Q: What does hybrid DFT (HSE06) give for the (0001) surface of rhombohedral gold (Au) (#166) (film 7.1 angstroms in thickness) (remark: doubtful)?
A: The electron work function is 5.25 eV.
When Au (Fm-3m) is measured, the work function is 5.1 eV (approximate value).

Task: estimate the TASK result for the (11-20) surface of AlB2-type Zn2Sc (film 10.7 angstroms in thickness).
Answer: electron work function 4.00 eV

Q: What does DFT (PBEsol) give for the (11-20) surface of trigonal PtSrBa (#156) (film 11.0 angstroms in thickness)?
A: The electron work function is 2.52 eV.

Task: estimate the DFT (LDA) result for the (0001) surface of trigonal Ga2Pt2Rh (#164) (film 10.4 angstroms in thickness).
Answer: electron work function 5.22 eV

Task: estimate the optB86b-vdW result for the (0001) surface of Mg2Ga (P63/mmc) (7.2 Å film).
Answer: electron work function 3.92 eV

Q: What does HISS give for the (11-20) surface of In3GaTe4 (R-3m) (8.6 Å film)?
A: The electron work function is 4.76 eV.

Task: estimate the hybrid DFT (HSE06) result for the (0001) surface of Rh (R-3m) (4.4 Å film).
Answer: electron work function 5.19 eV
Experimentally, Rh (Fm-3m) has a work function of 4.98 eV (thermionic).

Q: What does HSEsol give for the (100) surface of IrRhCo2 (I-4m2) (7.2 Å film)?
A: The electron work function is 4.60 eV.

Q: What does HSEsol give for the (110) surface of Ir4Zn5 (I4/mmm) (16.9 Å film)?
A: The electron work function is 5.19 eV.

Task: estimate the hybrid DFT (HSE06) result for the (110) surface of TiPdZnAl (F-43m) (4.4 Å film).
Answer: electron work function 4.31 eV

Q: What does DFT (r2SCAN) give for the (110) surface of monoclinic Ge4C (#12) (film 10.8 angstroms in thickness)?
A: The electron work function is 4.44 eV.

Q: What does hybrid DFT (HSE06) give for the (100) surface of tetragonal AuPd2Y2 (#127) (film 11.1 angstroms in thickness)?
A: The electron work function is 3.11 eV.

Task: estimate the DFT (PBEsol) result for the (110) surface of orthorhombic MoV3 (#63) (film 14.6 angstroms in thickness).
Answer: electron work function 4.15 eV

Task: estimate the DFT (LDA) result for an isolated sheet of trigonal HfSeTe (#164) (N = 2 layers) (remark: doubtful).
Answer: electron work function 5.06 eV

Task: estimate the r²SCAN+SOC result for the (010) surface of Pd2Se3 (Pbcn) (13.0 Å film).
Answer: electron work function 5.54 eV

Q: What does DFT (PBEsol) give for the (010) surface of monoclinic V2NiS4 (#12) (film 7.9 angstroms in thickness)?
A: The electron work function is 5.10 eV.